DFT results

Task: estimate the r2SCAN result for an isolated 1.23 nm thick (100) slab of nickel silicide (Ni2Si) (space group Pnma) (30 atomic planes, both surfaces truncated at the Ni plane 0.63 Å above the next Ni plane).
Answer: DOS at E_F 0.489 states/(eV atom)

Task: estimate the PBEsol ΔSCF on r²SCAN geometries result for an O atom (bonded to 1 Si at 1.70 Å, 2 Hf at 2.19 to 2.28 Å and 1 Zr at 2.33 Å; bonded to the added Si; 4.4 Å into the orthorhombic Hf0.5Zr0.5O2 from the electrode's outer plane that the polarization points towards) at Si on Zr's site (3.5 Å into the orthorhombic Hf0.5Zr0.5O2 from the electrode's outer plane that the polarization points towards) in a stack of orthorhombic Hf0.5Zr0.5O2 between W(001) electrodes with 6.0 more O per nm² (remark: atoms' shifts narrowly missed their lab check; one small model of the interface; the stack has a lower, rebuilt form; atoms move off their sites).
Answer: O 1s core-level shift (CLS) referenced to the same atom in the defect-free cell 1.64 eV, initial-state O 1s binding energy shift relative to the same atom in the defect-free structure 1.18 eV and contribution of final-state screening to the oxygen 1s XPS shift compared with the same atom without the defect 0.46 eV

Task: estimate the RPBE result for sulfur interfacial diffusion at the coincidence-lattice interface of Cu(111) against Ta-terminated WC-type TaN(0001) (near-coincidence 4:3 cell, rotated through 30°, TaN layer under -0.6% and -0.6% in-plane strain) (remark: the same calculation in r2SCAN missed its lab check; an idealized interface; may depend on the cell's width).
Answer: activation energy for diffusion along [-101] (including any defect formation energy) 0.66 eV, activation energy for diffusion along [1-21] (including any defect formation energy) 0.66 eV, activation energy in the easiest direction minus the bulk value -0.62 eV and activation enthalpy of s·δ·D_gb relative to volume diffusion, lowest-energy direction -1.71 eV

Q: What does r²SCAN-D4//ωB97X-D3(BJ) give for the gas-phase dissociative electron attachment e⁻ + Ge(hmds)(OH) → Ge(OH) + hmds⁻ (hmds: bis(trimethylsilyl)amido) (remark: not checked against measurements)?
A: The minimum energy thermochemically required for the reaction at 0 K is 1.28 eV.

Q: What does LAK on r²SCAN geometries give for an In atom (bonded to 5 O; 2.61 Å from the defect) at an O vacancy with one H 2.5 Å away (charge -1; as H on metal; the missing O was bonded to 2 In and 2 Zn; the metals nearest to the vacant site are In at 1.6 Å, In at 1.9 Å, In at 2.5 Å, Zn at 2.5 Å and Zn at 2.8 Å) in a-InGaZnO (In:Ga:Zn = 5:1:6) (remark: such values missed their lab check, which had only other elements; a learned potential made the glass; it may ionize in a larger cell; metals trap two of the electrons, and in HSE06 such forms are almost never as stable as charge +1; includes a lasting rearrangement of the glass)?
A: The QCC C_Q for In-115 is -160 MHz.

Q: What does collision-limit rate theory on r²SCAN-D4//ωB97X-D3(BJ) give for the vapor-phase conversion of WH3Cl3 and BH3 into WH4Cl2 and BH2Cl by exchange of ligands (remark: not checked against measurements; no saddle was found, and the real rate may be far lower; the path was sought to a higher form of the product, so it may be slower)?
A: The log10 rate constant (upper bound, cm3 molecule-1 s-1, 100 °C, high-P limit) is -9.9, the log10 rate constant (upper bound, cm3 molecule-1 s-1, 200 °C, high-P limit) is -9.6, the log10 rate constant (upper bound, cm3 molecule-1 s-1, 300 °C, high-P limit) is -9.4 and the log10 rate constant (upper bound, cm3 molecule-1 s-1, 400 °C, high-P limit) is -9.3.

Task: estimate the r²SCAN on r²SCAN+rVV10 geometries result for an Al atom (in C4H10AlO; bonded to O and C, and to 3 O of the surface) of the adsorbed product of the step O-H* + AlMe2(OiPr) → O-AlMe(OiPr)* + CH4 on surface-hydroxylated m-ZrO2(001) (7.5 OH_br/nm²) (areal coverage of 0.93 per square nanometer) (remark: the product may have lower forms).
Answer: net Bader charge of the aluminum atom in the ground state 2.44 e, final-state Bader charge of Al, including the core-hole charge 2.75 e and screening electrons gained by the adsorbate with the core hole (Bader count, which overstates charge transfer) 0.32

Q: What does ωB97X-D3(BJ) give for the gas-phase abstraction Cu(P(CH3)3)(acac) + CH3 → Cu(P(CH2)(CH3)2)(acac) + CH4 (acac: acetylacetonate)?
A: The entropy of activation at 298 K and 1 bar (doublet pathway, from separated reactants) is -143.9 J/(mol K) and the ZPVE term in the enthalpy barrier for the doublet channel with respect to infinitely separated reactants is -2.3 kJ/mol.

Q: What does ωB97M(2) with measured sublimation enthalpies and rev-vdW-DF2's formation energy of the solid give for the reaction Ni(iPr-amd)2(g) + 6 SiH2I2(g) → NiSi2(s) + 2 CH3CH(CH3)NC(CH3)NC(CH3)CH3(g) + 4 SiHI3(g) + 5 H2(g) (iPr-amd: N,N'-diisopropylacetamidinate) (remark: the same calculation in ωB97M-V missed its lab check)?
A: The enthalpy of reaction at 298 K is -0.53 eV.

Task: estimate the RPBE//rev-vdW-DF2 result for the reaction Ti(CH2)(CH3)Cp2* → Ti(CH3)Cp2* + CH2* on Si-terminated C49-TiSi2(021) (axes a < c < b).
Answer: energy barrier for the surface reaction from the adsorbed initial state 0.79 eV

Task: estimate the r2SCAN result for a Se_Si-O_i pair in Si-I (ground-state configuration in each charge state).
Answer: lowest principal elastic dipole moment at charge +1 and E_F = E_v (positive sign: defect expands the lattice) 5.3 eV, elastic dipole tensor, middle principal component, q = +1, E_F at VBM, positive if the defect expands the lattice 6.9 eV and elastic dipole tensor, max. principal value (q = +1, E_F at VBM, > 0 for expansion) 18.0 eV

Task: estimate the r²SCAN+rVV10 result for the reaction Si-O + HBr → Si-Br + H-O of one molecule with one Si-O bond in amorphous organosilicate dielectric (SiCOH) averaging 0.33 methyl groups per silicon atom (simulated as Si30C10O55H30) (one 1.61 Å bond taken as typical, in a 138° Si–O–Si linkage with 4 O on the attacked Si and 2 Si on the leaving-group O, on reaching the transition state) (remark: the glass is a bond-switching model).
Answer: Bader effective charge of the Si being attacked 3.12 e, Bader charge q(O) of the leaving atom -1.48 e, Bader charge of the bromine from the molecule -0.66 e and Bader charge q(H) of the transferred atom 0.65 e

Q: What does rev-vdW-DF2 give for P-doped Ru(10-11) (one substitutional dopant, site 4.4 Å below the surface)?
A: The z(P) − z(top atoms of clean surface) is -4.47 angstrom, the P displacement from the ideal lattice site is 0.12 angstrom, the P–Ru NN distance is 2.60 angstrom, the Bader charge on P is -0.25 e and the largest host-lattice atomic displacement u_max is 0.03 angstrom.

Task: estimate the PBEsol on r²SCAN geometries result for interstitially incorporated Co in amorphous As2Se3 (average of the lowest-energy sites of the cells) (remark: not checked against measurements; a learned potential made the glass; the guest binds to a flaw of the glass in some cells; this method may prefer other sites; charge or spin leaves the guest in some cells; inside a band).
Answer: E(3+/+) - E_VBM -0.07 eV

Task: estimate the B2GP-PLYP-D3(BJ)//ωB97X-D3(BJ) result for the gas-phase dissociative electron attachment e⁻ + Mn(EtCp)(OH) → Mn(OH)⁻ + EtCp (remark: not checked against measurements).
Answer: minimum energy thermochemically required for the reaction at 0 K 2.30 eV

Q: What does r²SCAN+rVV10 give for (Ca, Hf)-codoped w-AlN with Ca on 16.7% and Hf on 16.7% of cation sites (film orientation (0001), biaxial strain +3%, one Al32Ca8Hf8N48 SQS, switching path: uniform, via layered hexagonal) (remark: this method missed its lab check; real films switch at far lower fields)?
A: The intrinsic coercive field from the maximum slope of the switching path, forward is 17.0 MV/cm and the intrinsic E_c from the steepest slope of the path (backward) is 16.9 MV/cm.

Q: What does RPBE//r²SCAN+rVV10 give for a neutral N atom on Sb's site in bare InSb(110) (A = 1.80 nm² per surface cell) (remark: r2SCAN+rVV10 missed its lab check)?
A: The surface segregation energy from the 6th atomic layer, negative if favorable is -0.12 eV, the segregation energy from the 6th to the 2nd atomic layer, negative if favorable is -0.29 eV, the energy change on moving the atom from the sixth layer to the third layer is 0.11 eV and the ΔE_seg (L6 → L4), <0 favourable is -0.06 eV.

Task: estimate the r²SCAN+rVV10//rev-vdW-DF2 result for the elementary step SiH3N(CH3)2* → SiH2N(CH3)2* + H* on the Si termination of TaSi2(10-12) at 7.9 nm⁻² Cl precoverage (in-plane cell area 1.53 nm²) (remark: the same calculation in rev-vdW-DF2 missed its lab check on clean surfaces' barriers; the surface itself rearranges; the layer rearranges into a higher form than its reference, and a lower one may exist; an adsorbed state may be short-lived; it may split as it lands; the layer has a lower arrangement that the search missed; may include a further rebuilding of the surface).
Answer: energy barrier for the surface reaction from the adsorbed initial state 0.05 eV

Q: What does r²SCAN+rVV10 give for a Ga_Mo center in hexagonal MoTe2 (remark: this charge state isn't settled)?
A: The r_min(Ga–Te), charge state q = +1 is 2.68 angstrom, the off-center distance of the Ga dopant, charge state +1 is 1.06 angstrom, the r_min(Ga–Te), charge state q = 0 is 2.69 angstrom, the off-center distance of the Ga dopant, charge state 0 is 0.49 angstrom, the r_min(Ga–Te), charge state q = -1 is 2.75 angstrom and the off-center distance of the Ga dopant, charge state -1 is 0.09 angstrom.

Q: What does HSE06 give for a N_O-N_O pair in rhombohedral LaAlO3 (space group R-3c) (ground-state configuration in each charge state) (remark: rough, as the host's stress is far from linear; the supercell may bias an open shell's anisotropy; not checked against measurements)?
A: The formation enthalpy change ΔH_f of the defect (q = +3, E_F = E_VBM) at -1.5% hydrostatic volumetric strain is 278 meV, the formation enthalpy change ΔH_f of the defect (q = +3, E_F = E_VBM) at +1.5% hydrostatic volumetric strain is -283 meV, the formation enthalpy change of the defect in charge state +3 with +2% equibiaxial strain in the (001) plane, Fermi energy at the valence-band edge is -397 meV, the formation enthalpy change of the defect in charge state +3 with uniaxial loading along [100] to -1% strain, preferred orientation, Fermi energy at the valence-band edge is 291 meV and the formation enthalpy change of the defect in charge state +3 with uniaxial loading along [100] to +1% strain, preferred orientation, Fermi energy at the valence-band edge is 18 meV.

Task: estimate the HSE06 result for a Fe_Ga-Zn_Ga pair in beta-Ga2O3 (charge +1, spin 3/2, on the Ga site with 4 O at a mean 1.84 Å and the Ga site with 6 O at a mean 2.00 Å, about C1 symmetry, nucleus: O with 1 Fe at 1.86 Å and 2 Ga at 1.89 Å, 1.86 Å from the atom with the most spin) (remark: the ground state is unsure).
Answer: p-projected spin magnetization within the atom's PAW sphere 0.018 electrons

Q: What does LAK with a full core hole on r²SCAN geometries give for an O atom (neighbours Ga at 1.81 Å (which has 4 O), Zn at 1.93 Å (4 O), In at 2.04 Å (5 O)) in low-density non-crystalline InGaZnO4 (mass density 5.24 g/cm³) (pristine, quenched model 5, 1 eV broadening, energies calibrated against the measured ZnO peak) (remark: such values missed their lab check; a learned potential made the glass)?
A: The O K-edge absorption threshold (taken at a cross-section of 0.25 Mb) is 532.17 eV, the center of mass of the O K-edge XAS spectrum between 528 and 548 eV is 538.65 eV, the position of the 1st of 4 absorption peaks at the O K edge is 534.1 eV, the O K-edge NEXAFS peak energy (2nd peak out of 4) is 535.9 eV, the energy position of peak 3 of 4 in the O K-edge absorption spectrum is 537.5 eV and the X-ray absorption peak energy E_p (O K edge, 4th of 4 peaks) is 540.3 eV.

Q: What does r²SCAN+rVV10 give for the reaction SiH2Cl* → SiH2* + Cl* (decomposition of an adsorbed fragment; the group's Cl moves to a surface Ge atom that is three or more bonds from its site, and its Si atom bonds to a surface Ge atom that is two bonds from its site) at the two atoms of one dimer (Ge-SiH2Cl and Ge-Cl) on otherwise bare Ge(001)-(2×1) strained −3.0% in plane (A = 2.41 nm² per surface cell) (remark: a state with two lone dangling bonds may have a lower, spin-polarized form; other bonds change too; the reference surface relaxed to a lower form)?
A: The zero-point correction to ΔE_rxn is -0.01 eV.

Q: What does r2SCAN give for an O atom (bonded to 2 In and 2 Zn; 3.16 Å from the defect) at interstitial H (charge -1; as H on metal; nearest metals Zn at 1.6 Å, In at 1.9 Å, Ga at 2.5 Å, Ga at 3.0 Å and Ga at 3.4 Å) in a-InGaZnO (In:Ga:Zn = 1:1:2) (remark: such values missed their lab check; a learned potential made the glass; usually not the lowest form at this charge; includes a lasting rearrangement of the glass)?
A: The ¹⁷O quadrupole coupling C_Q (eQV_zz/h) is -2.73 MHz and the electric-field-gradient (EFG) asymmetry η is 0.49.